Formula; System; Theory; Remark; Thermochemical onset at 0 K [eV]
the gas-phase dissociative ionization e⁻ + PH2(OH) → PH2⁺ + OH + 2 e⁻; -; r2SCAN-D4//ωB97X-D3(BJ); not checked against measurements; 13.73
gas-phase dissociative electron attachment e⁻ + InEt(hmds) → In(hmds)⁻ + C2H5; hmds: bis(trimethylsilyl)amido; PBE0-D3(BJ)//ωB97X-D3(BJ); not checked against measurements; 0.13
the gas-phase ion-pair formation e⁻ + MnO2F → MnOF⁺ + O⁻ + e⁻; -; B2GP-PLYP-D3(BJ)//ωB97X-D3(BJ); "not checked against measurements; a ground state's spin is unsure; spin-contaminated"; 13.30
gas-phase ion-pair formation e⁻ + PCl2(OEt) → PCl2⁻ + OEt⁺ (rearranged) + e⁻; -; ωB97M-V//ωB97X-D3(BJ); not checked against measurements; 8.40
the gas-phase dissociative ionization e⁻ + Mo(EtCp)(CO)2(NO) → Mo(CO)2(NO)⁺ + EtCp + 2 e⁻; -; B2GP-PLYP-D3(BJ)//ωB97X-D3(BJ); not checked against measurements; 12.12
electron-attachment-induced cleavage of vapor-phase CH3Br into neutral CH2Br and the atomic hydrogen anion; -; PBE0-D3(BJ)//ωB97X-D3(BJ); not checked against measurements; 3.53
ionizing electron collision that splits a free PI molecule to give I + P⁺ + 2e; -; B2GP-PLYP-D3(BJ)//ωB97X-D3(BJ); not checked against measurements; 12.47
gas-phase ion-pair formation e⁻ + NEt → CH3CHN⁺ (rearranged) + H⁻ + e⁻; parent molecule: ethylnitrene; r2SCAN-D4//ωB97X-D3(BJ); not checked against measurements; 7.26